{"formula": "BaInSb(100) surface", "sg": "Pnma, orthorhombic", "case": "8.2 Å film", "xc": "PET-OMAD-S (machine-learned potential)", "surface energy γ [J/m2]": 0.65}
{"formula": "low cristobalite (silica)", "case": "(001) surface, 7.0 Å film", "xc": "DFT-HSE06", "surface energy γ [J/m2]": 2.13, "experiment": "SiO2 (amorphous): mean surface energy = 0.26 J/m² (siloxane (Si-O-Si) surface)"}
{"formula": "HfSi2C3(100) surface", "sg": "Imm2, orthorhombic", "case": "6.4 Å film", "xc": "DFT-HSE06", "surface energy γ [J/m2]": 2.08}
{"formula": "Ni3Sn2(10-11) surface", "sg": "R-3m, rhombohedral", "case": "4.4 Å film", "xc": "r2SCAN+rVV10", "remark": "doubtful: it includes the strain energy of another functional's geometry", "surface energy γ [J/m2]": 1.45}
{"formula": "lead sesquioxide (Pb2O3)", "sg": "Pnma, orthorhombic", "case": "(001) surface, 5.9 Å film", "xc": "WC", "remark": "doubtful: it includes the strain energy of another functional's geometry", "surface energy γ [J/m2]": 0.54}
{"formula": "WMoAl2", "sg": "P4mm", "case": "(110) surface, 11.4 Å film", "xc": "DFT-r2SCAN", "surface energy γ [J/m2]": 2.02}
{"formula": "Ag4In(10-11) surface", "sg": "R-3m, rhombohedral", "case": "7.7 Å film", "xc": "HSE12s", "remark": "doubtful: it includes the strain energy of another functional's geometry", "surface energy γ [J/m2]": 0.61}
{"formula": "Ti2Se(100) surface", "sg": "C2/m, monoclinic", "case": "13.7 Å film", "xc": "DFT-HSE06", "remark": "doubtful: it includes the strain energy of another functional's geometry", "surface energy γ [J/m2]": 1.02}
{"formula": "SrPdMnGe2(100) surface", "sg": "I-4m2, tetragonal", "case": "4.3 Å film", "xc": "LDA+SOC", "remark": "doubtful: it includes the strain energy of another functional's geometry", "surface energy γ [J/m2]": 1.31}
{"formula": "CsRbOsO4(100) surface", "sg": "I-4, tetragonal", "case": "16.6 Å film", "xc": "mBEEF", "remark": "doubtful: it includes the strain energy of another functional's geometry", "surface energy γ [J/m2]": 0.19}
{"formula": "LiCdPSe4(100) surface", "sg": "I-4, tetragonal", "case": "6.2 Å film", "xc": "DFT-HSE06", "surface energy γ [J/m2]": 0.19}
{"formula": "Ti3Ir2NiGa3(10-10) surface", "sg": "P-62m, hexagonal", "case": "18.4 Å film", "xc": "DFT-HSE06", "remark": "doubtful: it includes the strain energy of another functional's geometry", "surface energy γ [J/m2]": 2.65}